DFT results

* gaseous Ru(CO)(NH3)⁻, doublet, anion of: ammine(carbonyl)ruthenium: ωB97X-D3(BJ) Hirshfeld atomic charge of Ru -0.48 e, Hirshfeld fragment charge of CO -0.51 e, Hirshfeld charge on the NH3 ligand -0.01 e, unpaired spin population on ruthenium from Hirshfeld analysis 1.19, Hirshfeld spin population on the carbonyl ligand -0.08, sum of Hirshfeld atomic spin populations over the NH3 ligand -0.12
* amorphous Ga-Zn oxide (Ga:Zn = 1:2), O atom (neighbours Ga at 1.81 Å (which has 4 O), Zn at 1.93 Å (4 O), Zn at 1.95 Å (4 O); 3.37 Å from the defect) at an O vacancy holding one H (charge -1; as H on metal; the missing O was bonded to 2 Ga and 1 Zn; nearest metals Zn at 1.6 Å, Ga at 1.8 Å, Zn at 3.0 Å, Ga at 3.2 Å and Zn at 3.3 Å): LAK on r2SCAN geometries (remark: such values missed their lab check; a learned potential made the glass; metals trap two of the electrons, and in HSE06 such forms are almost never as stable as charge +1) C_Q(¹⁷O) 5.32 MHz, η (EFG) 0.18
* amorphous In-Ga-Zn oxide (In:Ga:Zn = 4:2:3), O atom (of a hydroxyl; neighbours In at 2.08 Å (which has 6 O), In at 2.20 Å (5 O); H at 0.971 Å; 0.97 Å from the defect) at interstitial H (charge +1; as a hydroxyl; nearest metals Ga at 2.4 Å, Zn at 2.5 Å, In at 2.5 Å, Zn at 2.7 Å and In at 2.7 Å): HSE06 on r2SCAN geometries (remark: such values missed their lab check; a learned potential made the glass; the sign means little, as η is near 1) C_Q(¹⁷O) 6.84 MHz, η (EFG) 0.84
* the gas-phase dissociative ionization e⁻ + CHFI → CHI + F⁺ + 2 e⁻: CCSD(T)//ωB97X-D3(BJ) (remark: not checked against measurements; a ground state's spin is unsure; spin-contaminated) Eth (thermochemical, 0 K) 22.08 eV
* SiH₄ on Si(111) terminated by one H atom per surface Si atom, molecular adsorption, coverage 0.87 nm⁻²: HSE06-D3//r2SCAN+rVV10 (remark: not checked against measurements) E_slab+ads − E_slab − E_ads,free -0.21 eV
* amorphous Al2O3 with 7.2 OH per nm², reaction Mo(CO)6 → Mo(CO)5* + CO at a full inhibitor layer of isopropanol (bound by iPrOH + OH* → C3H7O* + H2O; 3.6 per nm²), 1.11 nm² cell, gas at 10 Pa: transition-state theory on optB88-vdW//r2SCAN+rVV10 (remark: not checked against measurements; a surface atom is drawn up, over an unknown barrier; from a constrained structure, not a true saddle; one patch of a glass that a learned potential made; the slab has a lower form; with estimated vibrations) log10[k(250 °C)/s⁻¹] for the adsorbed precursor state reacting -29.6
* a stack of amorphous Al2O3 between TiN(001) electrodes, interface 1: DFT-r2SCAN (remark: one small model of the interface) N-Al bonds per unit interface area, from electrode N to oxide Al 6.0 per nm², d_avg(N-Al) across the electrode/oxide interface 1.94 Å, Ti-O bonds per unit interface area, from electrode Ti to oxide O 11.2 per nm², d_avg(Ti-O) across the electrode/oxide interface 2.24 Å
* 8-formula-unit cell of α-PbO₂-phase TiO₂ containing 1 Ga and 1 Sb in place of Ti atoms, stress-free C2 structure, lowest-energy arrangement identified: HSE06 on r2SCAN+rVV10 geometries (remark: not checked against measurements; the α-PbO2-type cell's phonons weren't tested) calculated band-gap energy 3.88 eV
* IrAl in Pm-3m, slip by 1/2[1-11] on (110), under 2% tensile biaxial strain in the plane: DFT-r2SCAN (remark: not checked against measurements; the energy rises all the way to the end) γus (normal relaxation only) 1612 mJ/m², normalized displacement at the GSFE curve maximum, with atoms relaxed only normal to the fault plane 1
* gaseous BH2(OSiMe3), name: (trimethylsiloxy)borane: binary-encounter-Bethe (BEB) theory on Hartree-Fock orbitals with an ωB97M-V threshold (remark: not checked against measurements) 12 eV total electron ionisation (EI) cross-section 0.223 Å², 15 eV total electron ionisation (EI) cross-section 1.20 Å², 20 eV total electron ionisation (EI) cross-section 4.62 Å², 30 eV total electron ionisation (EI) cross-section 9.80 Å², 50 eV total electron ionisation (EI) cross-section 14.1 Å², 70 eV total electron ionisation (EI) cross-section 15.1 Å²
* Si₂N dangling-bond center near the Si(001)–Si₃N₄ interface after H addition, within non-crystalline Si₃N₄, 0.6 Å from interface no. 2: HISS (remark: one site in one model; a lower structure may be missing; not checked against measurements) H detachment energy to a free atom (electron chemical potential at the Si valence band top, positive if bound) 4.19 eV, hydrogen binding energy referenced to the free atom for a Fermi level in the middle of the silicon band gap (positive when bound) 3.49 eV, hydrogen binding energy referenced to the free atom for a Fermi level at the silicon conduction band edge (positive when bound) 2.78 eV
* a-In-Ga-O (cation ratio In:Ga = 1:1), In atom (bonded to 6 O; 3.46 Å from the defect) at an O vacancy holding one H (charge -1; as H on metal; the missing O was bonded to 3 In; nearest metals In at 1.6 Å, In at 2.1 Å, Ga at 3.1 Å, In at 3.5 Å and In at 3.6 Å): HSE06 on r2SCAN geometries (remark: such values missed their lab check, which had only other elements; a learned potential made the glass; it may ionize in a larger cell; metals trap two of the electrons, and in HSE06 such forms are almost never as stable as charge +1) ¹¹⁵In quadrupolar coupling constant C_Q -371 MHz
* amorphous In-Zn oxide (In:Zn = 1:3), Zn atom (bonded to 4 O; 4.00 Å from the defect) at an O vacancy (charge 0; the missing O was bonded to 1 In and 3 Zn; nearest metals Zn at 1.4 Å, Zn at 1.8 Å, In at 2.0 Å, Zn at 2.5 Å and Zn at 3.1 Å): DFT-r2SCAN (remark: not checked against measurements; a learned potential made the glass; the structure isn't a minimum in HSE06; with the core hole its sign may differ) initial-state Zn 1s core-level binding energy shift relative to the Zn average in the defect-free film 0.16 eV, Zn 1s BE shift (initial state only, same atom, defective minus pristine) -0.14 eV
* IrO2 in P42/mnm: RPBE + Boltzmann transport (remark: the same calculation in r2SCAN missed its lab check) ρph along the a axis at 373 K 12.2 μΩ cm, c-axis phonon-limited resistivity at 373 K 19.9 μΩ cm, phonon-limited electrical resistivity at 373 K, averaged over directions 14.0 μΩ cm
* gas-phase electron-impact dissociative ionization IrOCl₃ + e⁻ → O⁺ + IrCl₃ + 2e⁻: CCSD(T)//ωB97X-D3(BJ) (remark: not checked against measurements; some of this molecule's thresholds have a large triples correction) Eth (thermochemical, 0 K) 17.47 eV
* gaseous SiF2(OMe)⁺, singlet, cation of: difluoro(methoxo)silicon: ωB97X-D3(BJ) Hirshfeld atomic charge of Si 1.02 e, Hirshfeld charge q(F) per atom -0.08 e, q_Hirshfeld(OMe) 0.14 e
* the gas-phase dissociative electron attachment e⁻ + RuF2(CO) → RuF(CO) + F⁻: ωB97M-V//ωB97X-D3(BJ) (remark: not checked against measurements) Eth (thermochemical, 0 K) 0.95 eV
* aqueous reaction Si(OH)2(NH2)(N(SiH3)2) + H3PO4 → Si(OH)2(NH2)(OP(O)(OH)2) + SiH3(NHSiH3), 1 M undissociated species in pure water, implicit solvent only: PBE0-D3(BJ)/SMD//B3LYP-D4 (remark: checked against only a few measurements) reaction Gibbs energy ΔrG at 25 °C -47.3 kJ/mol
* aqueous cleavage of the Si-O bond of Si(OH)-O at a bridgehead of the cage Si(OSiH2O)3SiH (a cluster model of SiO2) by acid hydrolysis with H3O⁺, explicit solvation by 3 further H2O, 1 mol dm⁻³ etchant, by an associative mechanism: ωB97M-V/C-PCM//B3LYP-D4 (remark: this method missed its lab check; the change with temperature is unreliable; probably too high, as the hydronium must stay beside the bond) base-10 logarithm of the per-bond Eyring rate in s⁻¹ at 80 °C and an etchant concentration of 1 mol L⁻¹ -3.1, base-10 logarithm of the per-bond Eyring rate in s⁻¹ at 160 °C and an etchant concentration of 1 mol L⁻¹ -2.2
* the reaction CH3CCH* → CH3CC* + H* on Al-terminated RuAl(100): RPBE//rev-vdW-DF2 (remark: the program warned about an electronic state) activation barrier relative to the adsorbed reactant 1.15 eV
* second transition state for Si–Sn bond breaking in SiGeSn wet etching by aqueous F⁻ (cluster model SiH₂(OH)-SnH₃), 3 further explicit waters, etchant at 1 mol/L, direct path with no adduct; at this point: H transfer: B3LYP-D4/C-PCM Si–Sn_LG distance (LG: leaving group) 4.307 Å, unsigned wavenumber of the imaginary mode 1210 1/cm
* reaction CCl₂Br₂⁺(g, rearranged) → CClBr₂(g) + Cl⁺(g): ωB97M-V//ωB97X-D3(BJ) (remark: not checked against measurements; the ion is at best metastable) dissociation energy (T = 0 K) 5.75 eV
* amorphous SiO2 with 4.1 OH per nm², reaction O-H* + Ru(chd)(CO)3 → O-Ru(CO)3(chd·H)* (Ru(chd)(CO)3 = tricarbonyl(1,3-cyclohexadiene)ruthenium) at a full inhibitor layer of bis(dimethylamino)dimethylsilane (bound by SiMe2(NMe2)2 + H* → SiC4H12N* + C2H7N; 2.1 per nm²), 1.45 nm² cell, gas at 10 Pa: transition-state theory on rev-vdW-DF2//r2SCAN+rVV10 (remark: not checked against measurements; from a constrained structure, not a true saddle; one patch of a glass that a learned potential made; the slab has a lower form; with estimated vibrations) log10[k(250 °C)/s⁻¹] for the adsorbed precursor state reacting -31.8
* H₂S/C54-TiSi₂(001), clean surface, coverage 0.64 per nm², reacted: split into SH (on Si and Ti) and H (on Si and Ti), 1 S-H bond opened: r2SCAN+rVV10 (remark: not checked against measurements; the thin slab distorts; the surface is metastable, as it has a lower form; other products may be lower) ΔE_ads, reactive, from the gas phase (exothermic < 0) -1.81 eV